compound & case & functional & shortest C-Mo bond length between adsorbate and surface [Å] \\
\hline
acetone adsorbed on bare Mo(110) & adsorbed as the whole molecule, 0.89 per square nanometre & rev-vdW-DF2 & 2.19 \\